MgWO₄ (magnesium tungsten oxide) (space group C2/m), gap: own, wavelength: 589, thickness: 500; r2SCAN with independent particles and r2SCANh's gap, at 589 nm; real part of the refractive index at 589 nm (provided the direct gap exceeds the photon energy) 2.08; Δn at 589 nm (for hν < direct Eg) 0.098
RbCu3O2 (space group P-3m1); r2SCAN+U; ΔHf -0.86 eV per atom